Computed values

ZrSbH in P-6m2 | r2SCAN | electrons per atom (filled shells, H 1s) 1.2 | band centre from the Fermi level (filled shells, H 1s) -5.34 eV
triclinic C12H34Cl2N4O2P2Pt in P-1 | r²SCAN+rVV10 | electrons per atom (filled shells, C 2p) 3.1 | band centre from the valence band top (filled shells, C 2p) -4.66 eV | electrons per atom (filled shells, P 3p) 2.4 | band centre from the valence band top (filled shells, P 3p) -3.39 eV | electrons per atom (filled shells, O 2p) 5.0 | band centre from the valence band top (filled shells, O 2p) -3.69 eV
orthorhombic V3Cr3Mn2 in Pmmm | r2SCAN | electrons per atom (filled shells, V 3d) 3.9 | band centre from the Fermi level (filled shells, V 3d) -1.73 eV | electrons per atom (filled shells, Cr 3d) 5.1 | band centre from the Fermi level (filled shells, Cr 3d) -2.00 eV | electrons per atom (filled shells, Mn 3d) 5.8 | band centre from the Fermi level (filled shells, Mn 3d) -2.44 eV
monoclinic RaN in C2/m | r²SCAN+rVV10 | electrons per atom (filled shells, N 2p) 4.2 | band centre from the valence band top (filled shells, N 2p) -2.44 eV
PrCo2B2C in I4/mmm | r2SCAN | electrons per atom (filled shells, C 2p) 3.2 | band centre from the Fermi level (filled shells, C 2p) -4.35 eV
triclinic C22H28Ag2N4O10S2 in P-1 | r²SCAN+rVV10 | electrons per atom (filled shells, N 2p) 3.6 | band centre from the valence band top (filled shells, N 2p) -5.07 eV | electrons per atom (filled shells, H 1s) 0.6 | band centre from the valence band top (filled shells, H 1s) -6.32 eV | electrons per atom (filled shells, S 3p) 1.3 | band centre from the valence band top (filled shells, S 3p) -6.74 eV
orthorhombic Ni4PdPt5 in Pmmm | r2SCAN | electrons per atom (filled shells, Ni 3d) 8.7 | band centre from the Fermi level (filled shells, Ni 3d) -2.08 eV | electrons per atom (filled shells, Pd 4d) 9.3 | band centre from the Fermi level (filled shells, Pd 4d) -2.94 eV | electrons per atom (filled shells, Pt 5d) 9.0 | band centre from the Fermi level (filled shells, Pt 5d) -3.58 eV
monoclinic CaLaCoFeO6 in Pc | r²SCAN+U | electrons per atom (filled shells, La 5d) 1.2 | band centre from the valence band top (filled shells, La 5d) -3.26 eV | electrons per atom (filled shells, La 4f) 0.2 | band centre from the valence band top (filled shells, La 4f) -2.26 eV | electrons per atom (filled shells, Co 3d) 6.9 | band centre from the valence band top (filled shells, Co 3d) -3.96 eV
hexagonal CaMg6Ag4 in P-6m2 | r2SCAN | electrons per atom (filled shells, Ag 4d) 9.9 | band centre from the Fermi level (filled shells, Ag 4d) -5.38 eV
MgFe2SbO6 in P1 | r²SCAN+U | electrons per atom (filled shells, O 2p) 5.2 | band centre from the valence band top (filled shells, O 2p) -4.38 eV
tetragonal Sr2Au4GaSn3 in P-4m2 | r2SCAN | electrons per atom (filled shells, Au 5d) 9.7 | band centre from the Fermi level (filled shells, Au 5d) -5.02 eV | electrons per atom (filled shells, Ga 4s) 1.5 | band centre from the Fermi level (filled shells, Ga 4s) -5.95 eV | electrons per atom (filled shells, Ga 4p) 2.4 | band centre from the Fermi level (filled shells, Ga 4p) -3.01 eV
monoclinic AgPbBrCl2 in P21/m | r²SCAN+rVV10 | electrons per atom (filled shells, Ag 4d) 9.9 | band centre from the valence band top (filled shells, Ag 4d) -2.13 eV | electrons per atom (filled shells, Pb 6s) 2.0 | band centre from the valence band top (filled shells, Pb 6s) -6.38 eV | electrons per atom (filled shells, Pb 6p) 1.3 | electrons per atom (filled shells, Br 4p) 5.5